Calculated properties

Sc4InC2Sb (P-6m2) / DFT-r2SCAN / volume: 18.3 Å3/atom
CuZnGaF6 (P-31c) / DFT-r2SCAN / volume: 11.9 Å3/atom
C20H10F8N2 (P21) / r2SCAN+rVV10 / volume: 9.8 Å3/atom
Pd4CuTe (Cmcm) / DFT-r2SCAN / volume: 15.6 Å3/atom
Fr8Br3Cl5 (R-3m) / r2SCAN+rVV10 / volume: 46.3 Å3/atom
La8RuAl2 (C2/m) / DFT-r2SCAN / volume: 30.4 Å3/atom
UNiPN (P4/nmm) / DFT-r2SCAN / volume: 14.1 Å3/atom
NbPtZn (P6_3/mmc) / DFT-r2SCAN / volume: 15.3 Å3/atom